First-principles data

Calculations on a two-dimensional structure of TlI-type TlBr (1 monolayer) with PET-OMAD-S (machine-learned potential) (remark: doubtful: it includes the strain energy of another functional's geometry) yield a formation energy of -0.83 eV per atom. With r2SCAN, we obtain for the (101) facet of NiPt3Fe2 in P4/mmm, no. 123 (thickness t = 10.4 Å) a density of states within about 0.2 eV of the Fermi level of 0.724 states/eV per atom, a spin polarisation near the Fermi level of -53.65 % and a largest spin moment on one atom of 3.375 μB. Calculations on SiO2 in P1, no. 1 with r2SCAN yield a calculated widest gap near the Fermi level of 6.521 eV and a calculated gap between filled and empty levels of 6.521 eV. Experimentally, SiO2 (phase not stated) has a band gap of 9.0 eV (indirect). With PBEsol, we obtain for Ga4PAs2Bi in P-4m2 a volume of 24.0 Å³ per atom. With PBEsol, we obtain for a Sr atom occupying an In lattice site (Sr_In) in InSb-I (substitution level 1/16) (remark: doubtful) a net spin moment of the cell of 0.388 μB and a largest spin moment on one atom of 0.024 μB. With HISS, we obtain for the (101) facet of Ru3Ti2Sc in P4/mmm, no. 123 (thickness t = 11.7 Å) a work function of 3.64 eV. With HSE06, we obtain for the (100) facet of AuYO in P4/nmm, no. 129 (thickness t = 9.5 Å) a calculated band gap of 0.39 eV. Calculations on the neutral Ca self-interstitial (Ca_i) in Ga4InAu3Ca2 in P-4m2, no. 115 (30-site supercell) with vdW-DF yield a density of states within about 0.4 eV of the Fermi level of 0.388 states/eV per atom. Calculations on Mg substituting for Ru in B2 RuAl in Pm-3m (1 in 32) with HSE06 yield a density of states within about 0.4 eV of the Fermi level of 0.549 states/eV per atom. Calculations on a Ru atom occupying a Rh lattice site (Ru_Rh) in Heusler SnCuRh2 in Fm-3m, no. 225 (substitution level 1/16) with r2SCAN yield a substitution energy of 1.03 eV. With PBEsol, we obtain for the (10-11) facet of Ni2PtCo2 in R-3m, no. 166 (thickness t = 6.7 Å) a surface energy of 2.42 J/m². Calculations on AlCr3FeMgO8 in R3m, no. 160 with SCAN+rVV10 (remark: not the ground state) yield a density of states within about 0.4 eV of the Fermi level of 0.195 states/eV per atom, a spin polarisation near the Fermi level of -100 % and a largest spin moment on one atom of 3.634 μB. With PBEsol, we obtain for a neutral N vacancy (V_N) (site 6 of 8) in ordered In0.5Ga0.125Al0.375N in Cm, no. 8 (32-site supercell) (remark: doubtful) a net spin moment of the cell of 0.230 μB and a largest spin moment on one atom of 0.023 μB. Calculations on a neutral B vacancy (V_B) in Sc3BC3 in P4/mmm, no. 123 (28-site supercell) with r2SCAN yield a mean outward shift of the defect site's first shell of neighbours of -0.839 Å and a largest shift of a host atom of 1.540 Å. Calculations on the (10-10) facet of Cu4Ag5 in P31m, no. 157 (thickness t = 4.1 Å) with PBEsol yield a calculated band gap of 0.00 eV. With r2SCAN+SOC, we obtain for GaRh2YSi in P4/nmm, no. 129 (remark: doubtful: it includes the strain energy of another functional's geometry) a formation energy of -1.06 eV per atom. Calculations on a N atom occupying an O lattice site (N_O) (site 1 of 3) in Nb2SrO6 in C2/m, no. 12 (substitution level 1/18) with HSE06 yield a calculated gap between filled and empty levels of 2.158 eV, a net spin moment of the cell of 1 μB and a largest spin moment on one atom of 0.543 μB. Calculations on a (010) surface slab of Hf4O (ca. 14 Å thick, outermost hafnium exchanged for zirconium) with PBEsol yield a mean distance to the nearest neighbour of 2.220 Å, a height between the outermost atoms of 12.90 Å and a distance from a replaced site to the nearest atom of the rest of the film of 2.105 Å. Calculations on a neutral Zr vacancy (V_Zr) in Pt3CoZr2Si4 in P-4m2, no. 115 (40-atom supercell, elemental reference states) with MACE-MPA-0 (machine-learned potential) yield a formation energy of 3.26 eV. With MACE-MPA-0 (machine-learned potential), we obtain for a neutral Hf vacancy in HfOsAs in P31m (27-atom cell, from the pure elements) a formation energy of 1.54 eV. Calculations on neutral interstitial O (O_i) in SnSi5C6 in Pmm2, no. 25 (48-site supercell) with r2SCAN yield a calculated widest gap near the Fermi level of 1.072 eV and a calculated gap between filled and empty levels of 1.072 eV. With PBEsol, we obtain for a Ru atom occupying a Fe lattice site (Ru_Fe) in FeLa2LiO6 in R-3, no. 148 (substitution level 1/4) (remark: not the ground state) a calculated gap between filled and empty levels of 0.000 eV. Calculations on a neutral Zn vacancy (V_Zn) (site 2 of 6) in Zn6S4SeTe in Cm, no. 8 (36-atom supercell, elemental reference states) with PBEsol yield a formation energy of 2.07 eV. With HSE06, we obtain for the (11-20) facet of InScSe2 in R3m, no. 160 (thickness t = 5.7 Å) an electron affinity of 3.45 eV. Calculations on InSc3Si4O14 in R-3m, no. 166 with SevenNet-0 (machine-learned potential) yield a formation energy of -2.87 eV per atom. With PBEsol, we obtain for a Ga atom occupying a Fe lattice site (Ga_Fe) in Ni2Fe2Mn in R-3m, no. 166 (substitution level 1/14) a density of states within about 0.4 eV of the Fermi level of 1.366 states/eV per atom, a spin polarisation near the Fermi level of 0.09 %, a net spin moment of the cell of 49.12 μB and a largest spin moment on one atom of 2.368 μB. With HSE06, we obtain for the (100) facet of Ni4Pd3Co in I4/mmm, no. 139 (thickness t = 9.2 Å) a calculated band gap of 0.00 eV. Calculations on a neutral Ge vacancy (site 2 of 2) in ScGe2TaO8 in I-4 (24-atom cell) with r2SCAN+D3(BJ)-ATM yield a net spin moment of the cell of 4 μB and a largest spin moment on one atom of 0.794 μB. Calculations on GaAgLa4 in P4/mcc, no. 124 with r2SCAN+SOC yield a density of states within about 0.4 eV of the Fermi level of 1.236 states/eV per atom. With HSE03, we obtain for the (100) facet of Cu2GdGe2 in I4/mmm, no. 139 (thickness t = 8.1 Å) a work function of 4.21 eV. Calculations on the (010) facet of Sc5YS6 in C2/m, no. 12 (thickness t = 16.5 Å) with BEEF-vdW yield a density of states within about 0.2 eV of the Fermi level of 0.519 states/eV per atom. With BEEF-vdW, we obtain for ordered CdS0.75Se0.25 in C2/m, no. 12 a density of states within about 0.2 eV of the Fermi level of 0.081 states/eV per atom.